DFT results

| Compound | Case | Method | ¹⁴N A-tensor eigenvalue of smallest magnitude [MHz] | ¹⁴N HFC principal value A_ii (second largest in magnitude) [MHz] | Largest-magnitude principal value of the ¹⁴N hyperfine tensor [MHz] | Core contribution to A_iso(¹⁴N) [MHz] |
|---|---|---|---|---|---|---|
| beta-Si3N4 | O interstitial defect (O_{i}), charge +1, spin 1/2, about C1 symmetry, nucleus: N with 3 Si at 1.70 to 1.75 Å, 3.29 Å from the atom with the most spin | HSE06 | 3.16 | 3.18 | 6.57 | -0.93 |